DFT results

Within r2SCAN+D3(BJ), a two-dimensional structure of 1T-SnSSe (5 layers) (remark: doubtful) is found to have an E_vac − E_CBM of 5.04 eV.
A two-dimensional structure of titanium tribromide (TiBr3) (R-3) (1 layer) was studied in PBE+D3(BJ), where its net magnetic moment μ equals 0.25 μB per atom.
Within HSE06@PBE, the (11-20) surface of InY2AlN4 (P3m1) (7.2 Å film) is found to have an E_vac − E_CBM of 2.32 eV.
HfZrSiGeO8 (I-4m2) was studied in GGA-PBE, where its formation energy from the elements equals -2.80 eV/atom.
Within GGA-PBE, the (11-20) facet of CdGa4As4Se (R3m) (8.2 Å film) is found to have an E_vac − E_CBM of 3.98 eV.
Ni-site In in nickel bromide (NiBr2) (R-3m) (25% In) was studied in GGA-PBEsol, where its total magnetization of the cell equals 5.016 Bohr magnetons and its largest on-site spin moment equals 1.259 Bohr magnetons.
Within r²SCAN, Ga3Al5Sb8 (Cm) is found to have an atomic volume of 29.3 Å³/atom.
Within GGA-PBE, the (1 0 0) facet of CdHg4S5 (I-4m2) (4.2 Å film) is found to have a valence band maximum below the vacuum level of 5.67 eV.
The (0 1 0) facet of InAl2PAs2 (Cm) (4.1 Å film) was studied in SevenNet-0+D3(BJ) (machine-learned potential), where its surface formation energy equals 0.71 J m⁻².
Hf4ZrSe10 (P-3m1) was studied in GGA-PBEsol (remark: doubtful: it includes the strain energy of another functional's geometry), where its formation energy from the elements equals -1.33 eV/atom.
ThAg2 (P6/mmm) was studied in r2SCAN+SOC, where its theoretical band gap equals 0.00 eV.
The (1 0 0) facet of Ca4AsSbO (I4mm) (6.8 Å film) was studied in GGA-PBEsol, where its WF equals 3.44 eV.
Within r²SCAN, V2NbB3 (P-3m1) is found to have a DOS near E_F (about ±0.4 eV) of 0.242 states/eV per atom.
The (100) surface of Ga3As2Sb (C2) (6.2 Å film) was studied in GGA-PBEsol, where its E_vac − E_CBM equals 4.77 eV.
Neutral antisite Li on the Nb sublattice (site 1 of 2) in NaLiNb2O6 (R3) (40-atom cell) was studied in AM05, where its total magnetization of the cell equals 3.998 Bohr magnetons and its largest on-site spin moment equals 0.650 Bohr magnetons.
Within r²SCAN, AlBNAs (Cm) (remark: doubtful: it includes the strain energy of another functional's geometry) is found to have a formation energy from the elements of -0.41 eV/atom.
Within GGA-PBEsol, a neutral O vacancy defect (next to 1 Al and 1 Nb) in Pb2AlNbO6 (P4/mmm) (30-atom cell) is found to have a mean outward relaxation of the nearest neighbours around the defect of 0.089 Å and a maximum displacement of a host atom from its unrelaxed position of 0.125 Å.
The (1 1 0) facet of TiVCN (P4/mmm) (10.4 Å film) was studied in r²SCAN, where its surface formation energy equals 1.47 J m⁻².
Within PET-OMat-S+D3(BJ) (machine-learned potential), a sheet of WMoS2Te2 (Cm) (1 layer) is found to have a formation energy from the elements of -0.44 eV/atom.
Within GGA-PBE, O-site N in RbLaO2 (R-3m) (1 in 14) is found to have an a-axis lattice constant of 3.768 Å, a unit cell dimension c of 19.82 Å, an average distance from the dopant site to its 3 nearest neighbors of 2.589 Å and a volumetric strain based on volume per atom of 0.722 %.
Within r²SCAN, the (1 1 0) facet of titanium (Ti) (Fm-3m) (5.7 Å film) is found to have a WF of 3.28 eV. As measured, Ti (P63/mmc) has a work function of 4.33 eV (clean surface in vacuum).
Within GGA-PBE, the (001) surface of MnFe2CoNi2 (P2/m) (18.3 Å film) is found to have a mean distance to the closest neighbouring atom of 2.439 Å, a slab thickness between the outermost nuclei of 16.24 Å and a shortest interatomic distance d_min of 2.406 Å.
SnPtS2Se2 (Pm) was studied in r²SCAN, where its electron effective mass m* equals 0.46 m₀.
Within DFT-LDA, a two-dimensional structure of 3R-niobium diselenide (1 layer) is found to have a DOS near E_F (about ±0.2 eV) of 0.865 states/eV per atom.